Simulation summary

r2SCAN+rVV10 run on α-cristobalite SiO₂(101) with 4.9 Q3 silanols (single Si-OH) per nm², reaction O-WCl4* + N2H4 → O-WCl3(NHNH2)* + HCl (co-reactant's ligand exchange; following O-H* + WCl5 → O-WCl4* + HCl; the grafted W is bonded to one O and one OH of the surface), in-plane supercell area 1.63 nm² (remark: this method missed its lab check on barriers; other bonds change too; the saddle may be that of another motion) finished: activation energy of the reverse reaction starting from the adsorbed products = 0.27 eV, overall reaction barrier, maximum energy rise from any state to a subsequent state, including product desorption = 1.83 eV
PBEsol on HSE06 geometries run on monoclinic HfO₂ in P2₁/c, #14, (F_O–Mg_Hf) defect complex, charge 0, spin 1/2, on the O site with 3 Hf at a mean 2.08 Å, about C1 symmetry, nucleus: O with 1 Mg at 2.17 Å and 2 Hf at 2.17 to 2.23 Å, with the most spin (remark: this charge is never the stable one) finished: ¹⁷O Fermi contact term = -21.1 MHz, anisotropic ¹⁷O hyperfine coupling constant b (A∥ = a + 2b) = -87.2 MHz, eQV_zz/h at the ¹⁷O nucleus = -9.65 MHz, local spin population from Voronoi analysis = 0.599 electrons
r2SCAN with half a core hole run on amorphous indium zinc oxide with an atomic In:Zn ratio of 1:2, O atom (neighbours Zn at 1.99 Å (which has 4 O), Zn at 2.09 Å (4 O), In at 2.10 Å (5 O), In at 2.25 Å (6 O); 1.68 Å from the defect) at an O vacancy (charge +2; the missing O was bonded to 2 In and 2 Zn; nearest metals Zn at 1.9 Å, In at 1.9 Å, Zn at 2.0 Å, In at 2.5 Å and Zn at 3.0 Å), convolved with a 1 eV broadening function, energies calibrated on the observed peak of ZnO (remark: such values missed their lab check; a learned potential made the glass) finished: onset energy of the oxygen K-edge NEXAFS spectrum at the 0.25 Mb level = 531.24 eV, center of gravity of the O K-edge absorption from 528 to 548 eV = 538.55 eV, O K-edge NEXAFS peak position (1st of 4) = 533.2 eV, E_peak (O K-edge XAS, 2nd of 4 peaks) = 536.7 eV, O K-edge absorption peak energy (3rd of 4 peaks) = 542.5 eV, position of the 4th of 4 absorption peaks at the O K edge = 546.2 eV
r²SCAN run on amorphous indium gallium zinc oxide with an atomic ratio of In:Ga:Zn = 1:4:1, O atom (bonded to 3 Ga; 3.43 Å from the defect) at an O vacancy (charge 0; the missing O was bonded to 2 Ga and 1 Zn; nearest metals Ga at 1.5 Å, Ga at 1.6 Å, Zn at 2.7 Å, Ga at 3.0 Å and Ga at 3.5 Å) (remark: such values missed their lab check; a learned potential made the glass) finished: ¹⁷O QCC (C_Q) = 6.09 MHz, asymmetry parameter of the nuclear quadrupole interaction = 0.28
PBEsol ΔSCF on HSE06 geometries run on Al₂O₃/cation-terminated In₀.₅Ga₀.₅As(001), O atom (bonded to 3 Al at 1.72 to 1.88 Å; 3.5 Å from the defect's centre; 2.8 Å into the amorphous Al2O3 from the interface) at a Ga dangling bond (backed by two As and one O) with added F (charge 0; at the interface) in a stack (remark: atoms' shifts narrowly missed their lab check; one small model of the interface; the alloy is an ordered stand-in) finished: XPS binding-energy shift of O 1s from the same atom's defect-free value = -0.24 eV, ΔE_B^initial(O 1s) vs. the same atom without the defect = -0.38 eV, screening part of the defect-induced O 1s core-level shift (same atom, with vs. without the defect) = 0.14 eV
PBEsol on HSE06 geometries run on α-Al₂O₃ in R3̄c, #167, (La_Al–La_Al) defect complex, charge -1, spin 1/2, about C1 symmetry, nucleus: Al with 6 O at 1.79 to 2.08 Å, 2.98 Å from the atom with the most spin finished: ²⁷Al C_Q = 5.93 MHz, local spin population from Voronoi analysis = 0.034 electrons
r2SCAN+rVV10 run on an S vacancy with added F near the interface of amorphous HfO2 on monolayer WS2, 1.5 Å into the monolayer WS2 from interface 1 (remark: one site in one model; includes a wider rearrangement of the stack; its depth differs with its charge; not checked against measurements) finished: energy released on binding a free F atom, with the defect in charge state -2 both before and after = 4.44 eV, F binding energy vs. the free atom, positive when bound, E_F at the 1L-WS₂ CBM = 4.23 eV
r2SCAN with HSE06 band edges run on tetragonal PbTiO3 in P4mm, Er on Pb's site, with the pure elements as reservoirs (remark: the guest's 4f shell is frozen; not checked against measurements) finished: formation energy with the Fermi level at midgap = -5.94 eV, favored charge state for the Fermi level at the gap center = 1 e
HSE run on N on Si's site near the interface of pseudomorphic Si0.75Ge0.25 on Si(001), 7.9 Å deep in Si₀.₇₅Ge₀.₂₅ from interface 1, site coordinated by 1 Ge and 3 Si (remark: one site in one model; this method missed its lab check) finished: isotropic part of the 73Ge hyperfine tensor at the atom with the largest spin, charge state 0 = -123.6 MHz
RPBE//rev-vdW-DF2 run on the reaction Co(EtCp)2* → Co(cyclo[C(CHCH3)CHCHCHCH])(EtCp)* + H* on Si-terminated CoSi2(111) precovered with 6.1 Co per nm², 1.49 nm² cell finished: E_a from the adsorbed reactant = 0.53 eV, TS energy vs. gas-phase reactant = 0.38 eV
ωB97X-D3(BJ) run on product complex of the gas-phase ligand exchange Sb(N(CH3)2)3 + AlH3 → SbH(N(CH3)2)2 + AlH2(N(CH3)2), spin-zero state finished: interatomic distance R(Sb-N) for the bond cleaved during the reaction = 2.57 Å, Sb-N MBO (bond broken on reaction) = 0.26, interatomic distance R(Al-H) for the bond cleaved during the reaction = 3.17 Å, Al-H MBO (bond broken on reaction) = 0.00, Sb-H bond distance (bond that forms during the reaction) = 1.70 Å, Sb–H Mayer BO (bond made in the reaction) = 0.94
optB88-vdW on rev-vdW-DF2 geometries run on bare Ru(0001), ordered monolayer of the phosphonic acid C10H6F17O3P (R-PO(OH)2 → RPO3H* + ½ H2, R = 1H,1H,2H,2H-perfluorodecyl), 3.17 molecules per nm², 2 per cell (remark: this kind of calculation missed its lab check; such changes were mostly too negative; noisy by about 0.05 eV) finished: ΔWF upon coating = -0.49 eV